Calculated properties

Q: What does PET-OMAD-S (machine-learned potential) give for chlorine substituting for carbon in MgHf2C (#160) (1 out of 7)?
A: The substitution energy is 1.4 eV.

Task: estimate the HSE06+D3(BJ) result for aluminum substituting for platinum (site 3 of 5) in Pt5S4Se5Te (#156) (1 out of 15) (remark: doubtful: it includes the strain energy of another functional's geometry).
Answer: substitution energy -1.2 eV

Q: What does SevenNet-l3i5 (machine-learned potential) give for Al substituting for Si in Zr5Sn3Si (P63/mcm) (1 in 4)?
A: The substitution energy is 0.8 eV.

Task: estimate the DFT-PBEsol result for Cl substituting for S in CuIn3P2S2 (P-4m2) (1 in 8).
Answer: substitution energy 0.6 eV

Q: What does DFT-r2SCAN give for chlorine substituting for sulfur in a sheet of YSI (1 out of 12)?
A: The substitution energy is 1.1 eV.

Q: What does r2SCAN+D3(BJ) give for chlorine substituting for oxygen (site 3 of 4) in MgZnO2 (#65) (1 out of 12)?
A: The substitution energy is 5.4 eV.

Q: What does N12 give for cobalt substituting for iridium in Ti6IrBi (#200) (1 out of 4) (remark: doubtful: it includes the strain energy of another functional's geometry)?
A: The substitution energy is 1.9 eV.

Task: estimate the DFT-HSE06 result for bismuth substituting for selenium (next to 3 Cu and 1 Ge) in orthorhombic Cu2GeSe3 (1 out of 15).
Answer: substitution energy 2.1 eV

Q: What does HSE06+D3(BJ) give for arsenic substituting for tellurium in BeTe (#166) (1 out of 26) (remark: doubtful: it includes the strain energy of another functional's geometry)?
A: The substitution energy is 1.3 eV.

Task: estimate the MACE-MPA-0 (machine-learned potential) result for B substituting for C (site 2 of 8) in WSi7C8 (Pm) (1 in 16).
Answer: substitution energy 1.6 eV

Q: What does PET-OMat-S (machine-learned potential) give for C substituting for B in TbIr3B2 (P6/mmm) (1 in 12)?
A: The substitution energy is 2.4 eV.

Task: estimate the DFT-r2SCAN result for barium substituting for cesium in CsCl2 (#139) (1 out of 10) (remark: doubtful: the cell's symmetry or starting geometry may have kept it from a lower structure).
Answer: substitution energy -2.8 eV